## monoclinic zirconium oxide in No. 14, C interstitial, overall spin moment 1 μB when the defect charge is +3, 0 μB when it is +2, metastable arrangement when it is +2
r2SCAN results
remark: one charge is never the lowest (negative U); the host also self-traps holes; such energies were too low in their lab check
vertical emission energy if radiative (hole capture at charge +2): 0.11 eV
vertical photoionization energy (hole release from charge +3): 3.42 eV

## α-quartz SiO2 in P3221, S on O's site next to interstitial H, net spin 1 μB at charge +2 and 0 μB at charge +1, in a metastable form at charge +1
r2SCAN results
remark: the same atoms are lower as another defect; the pair isn't bound at some charges; one charge would lose its carrier to a band; such energies were too low in their lab check
vertical emission energy if radiative (electron capture at charge +2): 6.03 eV
vertical photoionization energy (hole release from charge +2): 0.57 eV